DFT results

Formula  Space group  Case  Functional  Remark  Result  lab value
BaC2N2O2  R-3c  -  DFT-r2SCAN  -  cell volume per atom 14.1 A^3/atom  -
intermetallic NiPt  R-3m  -  DFT-r2SCAN  -  magnetic moment 0.57 μ_B/atom  NiPt (disordered, Fm-3m): saturation moment per atom 0.25 μB (disordered, vibrating sample magnetometer)
BiHgF8  P-1  -  HSE06+D3  -  formation enthalpy -1.50 eV per atom  -
Al35BN36  P3m1  -  DFT-r2SCAN  -  cell volume per atom 10.3 A^3/atom  -
intermetallic Ta5Zn  P21/m  (001) surface  DFT-r2SCAN  on (001), next to Zn  r2SCAN energy of H2O fragments coadsorbed on neighboring sites -0.74 eV  -
Br3F3Hf3Mo4N6S8Zr3  P3  -  DFT-r2SCAN  -  magnetic moment 0.00 μ_B/atom  -
rubidium tungsten phosphide Rb8WP4  Fd-3m  -  r2SCAN+rVV10  -  theoretical bandgap energy 0.00 eV  -
CsS2Se3Ta3Te  Amm2  -  DFT-r2SCAN  -  cell volume per atom 28.9 A^3/atom  -
K2NbO3F  I4mm  -  DFT-HSE06  -  cell volume per atom 15.4 A^3/atom  -
willemite (O4SiZn2)  -  neutral v_O center, O-rich regime  DFT-r2SCAN  -  E_form 5.11 eV  -
MoS6Se2W3  P63/mmc  -  r2SCAN+rVV10  -  modulus of elasticity in shear 40 GPa; elastic modulus (E) 97 GPa  -
intermetallic HfPt5Al2  I4/mmm  (116) surface  DFT-r2SCAN  -  electron work function 4.82 eV  -
titanium niobium telluride TiNbTe4  Cmcm  -  r2SCAN+D4  -  E_exf per unit area 30.7 meV/Å^2; E_exf (no vdW term) 11.2 meV/Å^2  -
cesium yttrium telluride CsY3Te4  R-3m  (01-18) surface  DFT-PBEsol  -  electron work function 2.90 eV  -
AgGeLiO4Zn  Pc  -  DFT-HSE06  -  magnetic moment 0.00 μ_B/atom  -
CuO48ReSr23W7  P1  -  r2SCANh  -  theoretical bandgap energy 2.00 eV  -
intermetallic La7Ni17  I-42m  -  DFT-r2SCAN  -  formation enthalpy -0.23 eV per atom  -
O12P3SbTi  R-3  -  r2SCAN+U+rVV10  -  formation enthalpy -2.45 eV per atom  -
magnesium iron nickel phosphide Mg2Fe3Ni9P7  P-6  -  DFT-r2SCAN  -  modulus of elasticity in shear 61 GPa; elastic modulus (E) 163 GPa  -
lithium strontium ruthenium silicide Li2SrRuSi  P4/nmm  -  DFT-r2SCAN  -  magnetic moment 0.00 μ_B/atom  -
Ni(NO3)2  C2/c  (110) surface  r2SCAN+U+rVV10  -  E_surf 0.21 J m⁻²  -
CuCoVO6  P21  -  DFT-r2SCAN  -  formation enthalpy -1.41 eV per atom  -
barium oxide Ba2O  P4/nmm  (100) surface  r2SCAN+rVV10  -  electron work function 2.19 eV  -
tantalum gallium silicide Ta3Ga2Si4  Fddd  (110) surface  DFT-r2SCAN  -  E_surf 2.11 J m⁻²  -